| Formula | Symmetry | Functional | Result | expt. |
|---|---|---|---|---|
| Au2PbBi | Amm2 | DFT (r2SCAN) | real permittivity ε′ at 633 nm -16; Im(ε) at 633 nm 19 | - |
| anhydrite (CaSO4) | Cmcm | DFT (r2SCAN) | compression modulus 69 GPa | bulk modulus = 56 GPa (anhydrite) |
| Mg4PtAg3 | P4/mmm | DFT (r2SCAN) | worst-axis resistivity scaling figure of merit ρ_0 × λ 10.7 ×10⁻¹⁶ Ω m² | - |
| LaRhAs | P-6m2 | DFT (r2SCAN) | first-neighbor distance r(Rh–As) 2.46 Å; first-neighbor distance r(La–Rh) 3.20 Å; first-neighbor distance r(La–As) 3.21 Å | - |
| K3Ta2MoO9 | C2/m | r²SCAN+U | mean atoms-in-molecules (AIM) basin volume for K 15.4 Å3; mean atoms-in-molecules (AIM) basin volume for Ta 9.1 Å3; mean atoms-in-molecules (AIM) basin volume for Mo 9.3 Å3; mean atoms-in-molecules (AIM) basin volume for O 12.9 Å3 | - |
| Ac2IrBr | R-3m | r²SCAN+rVV10 | worst-axis resistivity scaling figure of merit ρ_0 × λ 239 ×10⁻¹⁶ Ω m² | - |
| In6Ga3Br14 | P3 | r²SCAN+rVV10 | ΔE_f -0.79 eV atom⁻¹ | - |
| Mn4NiIrAl2 | P-4m2 | DFT (r2SCAN) | N_3d(E_F) of Mn in states/(eV·Mn atom) 0.45; N_3d(E_F) of Ni in states/(eV·Ni atom) 0.44; N_5d(E_F) of Ir in states/(eV·Ir atom) 0.34; N_3p(E_F) of Al in states/(eV·Al atom) 0.24 | - |